| Crystal | Space group | Functional | Remark | Formation energy per atom [eV atom⁻¹] |
|---|---|---|---|---|
| Ag$_{3}$Cd$_{3}$Sn$_{2}$ | No. 25 | rSCAN | doubtful: it includes the strain energy of another functional's geometry | 0.1 |